Formula  Symmetry  Theory  Remark  Result
ordered Hf₀.₂₅Zr₀.₇₅O₂  P-4m2  r2SCAN+rVV10  doubtful  orientationally averaged effective hole mass (harmonic average) 1.617 m0
Tl2ClI  R-3m  RPBE  -  average volume per atom 44 Å3/atom